Compound & Symmetry & Functional & Remark & Mixing enthalpy with respect to Pm In$_{2}$Ga$_{2}$SSe$_{3}$ and Pm In$_{2}$Ga$_{2}$STe$_{3}$ [meV per atom] \\
\hline
In2Ga2STeSe2 & Pm & r2SCAN+rVV10 & doubtful: it includes the strain energy of another functional's geometry & 8.185 \\